DFT results

Compound & Symmetry & Case & Theory & Seebeck coefficient at 900 K (doping 1e+18 per cm³) [μV/K] & Seebeck coefficient at 900 K (doping 1e+19 per cm³) [μV/K] & Seebeck coefficient at 900 K (doping 1e+20 per cm³) [μV/K] & Seebeck coefficient at 900 K (doping 1e+21 per cm³) [μV/K] \\
\hline
strontium calcium platinum oxide Sr$_3$CaPtO$_6$ & R-3c & conduction electrons & r²SCAN with spin–orbit coupling & -854 & -656 & -457 & -257 \\